When an O atom (bonded to 2 In, 1 Ga and 1 Zn; to 1 In, 1 Ga and 2 Zn without the defect; 2.26 Å from the defect) at an O vacancy holding two H (charge 0; as two H on metals; the missing O was bonded to 1 In, 1 Ga and 2 Zn; nearest metals Zn at 1.9 Å, Ga at 1.9 Å, Zn at 2.2 Å, In at 2.8 Å and Ga at 3.4 Å) in a-In–Ga–Zn–O with cation ratio In:Ga:Zn = 3:1:2 is calculated with r²SCAN (remark: such values missed their lab check; a learned potential made the glass), the C_Q (e²qQ/h) of ¹⁷O is 4.00 MHz and the electric-field-gradient (EFG) asymmetry η is 0.50. When a Ga atom (bonded to 4 O; 2.91 Å from the defect) at an O vacancy (charge +2; the missing O was bonded to 2 In and 1 Ga; nearest metals In at 2.4 Å, In at 2.5 Å, Ga at 2.9 Å, Ga at 3.0 Å and Zn at 3.1 Å) in amorphous InGaZnO4 with a low mass density of 5.53 g cm⁻³ is calculated with r²SCAN (remark: such values missed their lab check; a learned potential made the glass), the ⁷¹Ga quadrupole coupling constant (C_Q) is 14.1 MHz and the electric-field-gradient (EFG) asymmetry η is 0.76. We ran harmonic transition-state theory on optB88-vdW//rev-vdW-DF2 on CH2OH* dissociation into CHOH* and H* on the Si-terminated C49-TiSi2(021) surface (a < c < b) (remark: the same calculation in rev-vdW-DF2 missed its lab check on barriers) and found that its log10 of the forward rate constant in s⁻¹ at 200 °C is 3.0, its log10 of the forward rate constant in s⁻¹ at 300 °C is 4.7, its log10 of the forward rate constant in s⁻¹ at 400 °C is 5.9 and its log₁₀(k_−1/s⁻¹), reverse step, per site with θ = 1 for each reacting adsorbate, T = 300 °C is 9.0. We ran HSEsol on a Sb dopant on a Ga site (Sb_{Ga}) in wurtzite gallium nitride in P63mc, #186 (lowest-energy structure taken separately for each charge) (remark: not checked against measurements) and found that its lowest eigenvalue of the elastic dipole tensor in charge state +2, with the Fermi level at the VBM (positive for lattice expansion) is 5.0 eV, its P2 (principal elastic dipole components ordered P1 ≤ P2 ≤ P3, positive = expansive), q = +2, EF = E_VBM is 11.8 eV and its largest principal value of the elastic dipole tensor in charge state +2 with the Fermi level at the VBM (positive for lattice expansion) is 11.8 eV. We ran rev-vdW-DF2 on CH3C(C)CHC(CH)CH3 on Ru(0001) and found that its d(C_ads–Ru_surf), shortest is 1.98 Å, its d(H_ads–Ru_surf), shortest is 1.94 Å, its longest C-C bond length in the adsorbate is 1.51 Å and its internal C-H bond length of the adsorbate is 1.17 Å. We ran PBE0-D3(BJ)//ωB97X-D3(BJ) on the gas-phase dissociative ionization e⁻ + nBu → CH3CH2CH2CH⁺ (rearranged) + H + 2 e⁻ (parent molecule: butyl radical) (remark: not checked against measurements) and found that its thermochemical threshold at 0 K is 10.71 eV. When a C atom (bonded to 3 H and Si; one of 3 alike) of intact adsorbed SiMe3(OMe) on pristine Rh(111) (coverage = 1.01/nm2) is calculated with r²SCAN ΔSCF on r²SCAN+rVV10 geometries (remark: its lab check passed, but had no case like this), the C 1s core-level binding energy relative to EF (calibrated against one experimental peak) is 283.80 eV. We ran r²SCAN+rVV10 on BuSH adsorbed on Si(100)-(2×1), with one OH and one H on each dimer, and every OH on the same side of the row (coverage 0.85 per nm², intact) and found that its sum of the net atomic Bader charges over the adsorbate is 0.05 e and its ΔE_vac on adsorption is 0.03 eV. When C4H5O4⁻ = C4H4O4²⁻ + H⁺ in water (ligand, in any protonation state: succinate) is calculated with ωB97M-V/C-PCM//B3LYP-D4 with no outer waters and a literature proton hydration energy (remark: the same calculation in ωB97M-V/SMD missed its lab check), the pKa value at 25 °C is 11.5. When one Cl2 molecule in borophosphosilicate glass with three B and two P to 14 Si (modelled as Si28B6P4O75) is calculated with transition-state theory on r²SCAN on r²SCAN+rVV10 geometries (remark: not checked against measurements; the glass is a bond-switching model; may hold only below about 10^5 Pa; uncertain by an order of magnitude or more; a real film may be far more permeable; in some cells a lower path may be missing), the log10 of the permeation coefficient in mol/(m·s·Pa) (low-pressure limit, 25 °C, median of 5 cells) is -49.0. When the N_O defect in a-Ga-Zn-O (Ga/Zn = 1/1) (O site, pre-defect bonds 1.84/1.86 Å to Ga and 1.94 Å to Zn, EF = EC, vs. ½N2 and ½O2) is calculated with r²SCAN (remark: a learned potential made the glass; not checked against measurements, and a related check on crystals missed; a single hole may be bound too weakly; one site in one model), the formation energy of the defect in the 0 charge state is 4.43 eV. When the band of the Al-O stretch of OH bonded to two Al (mixed with the motion of the slab's own bonds; one mode per cell) at the reacting site after the step O-H* + SiCl4 → O-SiCl3* + HCl on hydroxylated α-Al2O3(0001), with 15.3 bridging OH per nm² (1.4 nm² cell) is calculated with rev-vdW-DF2 (remark: such values missed their lab check in r2SCAN+rVV10; the product may have lower forms; less sure, as it couples to atoms that were held), the harmonic frequency ω is 668 cm^-1. We ran scalar-relativistic r²SCAN on the Sc–Cs pair (neutral atoms, isolated) (most stable electronic state found) and found that its ΔE from the lowest to the next-lowest electronic configuration found at R = 1.5 Å is 0.03 eV, its ΔE from the lowest to the next-lowest electronic configuration found at R = 1.6 Å is 0.10 eV, its ΔE from the lowest to the next-lowest electronic configuration found at R = 1.8 Å is 0.18 eV, its ΔE from the lowest to the next-lowest electronic configuration found at R = 2 Å is 0.35 eV, its ΔE from the lowest to the next-lowest electronic configuration found at R = 2.2 Å is 0.47 eV and its ΔE from the lowest to the next-lowest electronic configuration found at R = 2.4 Å is 0.50 eV. When the reaction O-H* + HfCp(NMe2)3 → O-Hf(C5H5)(NMe2)2* + HNMe2 (HfCp(NMe2)3 = (cyclopentadienyl)tris(dimethylamido)hafnium) at a full inhibitor layer of butanethiol (bound by BuSH + OH* → C4H9S* + H2O; 3.3 per nm²), less one molecule per cell, on non-crystalline HfO2 with 6.7 surface OH groups per square nanometer (A = 1.19 nm², P = 10 Pa) is calculated with transition-state theory on rev-vdW-DF2//r²SCAN+rVV10 (remark: not checked against measurements; an unconfirmed saddle; one patch of a glass that a learned potential made; the separated products may be too high; with estimated vibrations), the log10 of net reaction events per site per second at 150 °C, disregarding competing reactions is 0.9, the log10 of net reaction events per site per second at 250 °C, disregarding competing reactions is -0.7 and the log10 of net reaction events per site per second at 350 °C, disregarding competing reactions is -1.8. When F/NH-terminated β-Si3N4(0001) (6.0 F/nm², 6.0 NH/nm²) after adsorption of 4.0 HF/nm² (cell area 1.50 nm²) is calculated with r²SCAN+rVV10 (remark: a rebuilt layer, which a real surface needn't reach; from a provisional projection), the initial-state average ICOHP of the back bonds to Si left unbroken, for surface N that gains 1 added H neighbors is -8.19 eV and the mean ICOHP per intact N–Si back bond in the modified surface, surface N carrying 1 added H is -8.78 eV. We ran harmonic transition-state theory on rev-vdW-DF2 on the loss of one H atom from adsorbed IrH(PF3) to the Ir(111) surface, leaving Ir(PF3)* and H* (remark: this method missed its lab check on barriers) and found that its log10 of the forward rate constant in s⁻¹ at 200 °C is 10.3, its log10 of the forward rate constant in s⁻¹ at 300 °C is 10.8, its log10 of the forward rate constant in s⁻¹ at 400 °C is 11.2 and its log₁₀(k_−1/s⁻¹), reverse step, per site with θ = 1 for each reacting adsorbate, T = 300 °C is 11.8. We ran LAK on r²SCAN geometries on an O atom (bonded to 2 In and 1 Ga; 3.74 Å from the defect) at interstitial H (charge -1; as H on metal; nearest metals In at 1.8 Å, In at 1.9 Å, Ga at 2.8 Å, In at 3.4 Å and Ga at 3.5 Å) in a-In–Ga–Zn–O with cation ratio In:Ga:Zn = 2:1:1 (remark: such values missed their lab check; a learned potential made the glass; usually not the lowest form at this charge) and found that its C_Q (e²qQ/h) of ¹⁷O is 4.06 MHz. We ran scalar-relativistic r²SCAN on the H–K pair (neutral atoms, isolated) (most stable electronic state found, E = 0 for the dissociated atoms) (remark: not checked against measurements) and found that its pair interaction energy at an interatomic distance of 0.6 Å is 42.66 eV, its pair interaction energy at an interatomic distance of 0.7 Å is 26.54 eV, its pair interaction energy at an interatomic distance of 0.8 Å is 17.48 eV, its pair interaction energy at an interatomic distance of 0.9 Å is 12.14 eV, its pair interaction energy at an interatomic distance of 1 Å is 8.398 eV and its pair interaction energy at an interatomic distance of 1.1 Å is 5.729 eV. When Hf0.5Zr0.5O2 (polar orthorhombic Pca2₁) doped with Dy on 6.25% of the cation sublattice and charge-balanced by vacancies on 1.56% of O sites (stress-free, single Hf15Zr15Dy2O63 special quasirandom structure, collective polarization reversal through the Pbcm intermediate with oxygen crossing the cation planes) is calculated with LDA (remark: not checked against measurements), the ferroelectric switching energy barrier is 144.7 meV per formula unit, the energy of the polarization-reversed state with respect to the starting state, for a fixed dopant arrangement is 3.2 meV per formula unit and the half of the polarisation reversal 2P_s along the c-axis is 66.2 μC/cm2. We ran r²SCAN+rVV10//rev-vdW-DF2 on the elementary step cyclo[CCCHCHCHCH]* → cyclo[CCCCHCHCH]* + H* on the Mo(321) surface (remark: not checked against measurements) and found that its ΔE_rxn (species adsorbed separately) is -0.18 eV. We ran DD-PBE0 on an interstitial O2 molecule in amorphous In-Ga oxide (In:Ga = 3:1) (at a site beside a void where it rests at charge 0 as a triplet O2 molecule, with O bonded to no metal, and O bonded to no metal) (remark: a learned potential made the glass; not checked against measurements, and a related check on crystals missed; one site in one model) and found that its effective electron correlation energy (U) is 0.11 eV. We ran CCSD(T)//PBE0-D3(BJ) on the gas-phase reaction B(OiPr)3 + HF → BF(OiPr)2 + iPrOH (remark: not checked against measurements; the barrier from the reactants' complex may be much higher) and found that its HTS − ΣH(separated reactants) at 298 K, one step is 72.4 kJ mol⁻¹. When SiGe (F-43m) with Ga on 3.7% of the Ge sites (8.7×10²⁰ cm⁻³) (ordered alloy, periodic array of neutral dopants, at the undoped r2SCAN lattice) is calculated with r²SCAN (remark: not checked against measurements), the change in the hole Fermi energy due to spin-orbit coupling (measured down from the valence band edge, rigid-band undoped host, same hole count) is 0.055 eV. When the dissociation of adsorbed Al(N(CH3)2)F2 into adsorbed AlF2 and adsorbed N(CH3)2 on Al/Rh-terminated RhAl(110) is calculated with RPBE//rev-vdW-DF2 (remark: this method puts whole depositions too far uphill), the ΔE_rxn (species adsorbed separately) is 0.46 eV.